Computed values

Lu8CrGe3O20 [P1, triclinic] by r²SCAN => cell volume per atom 13 Å3/atom
La2GaN3 [C2/c, monoclinic] by HSE => cell volume per atom 15 Å3/atom
Rb3TaSe4 [Pnma, orthorhombic] by r²SCAN+rVV10 => cell volume per atom 35 Å3/atom
Gd2NiPtO6 [P21/c, monoclinic] by r²SCAN => cell volume per atom 12 Å3/atom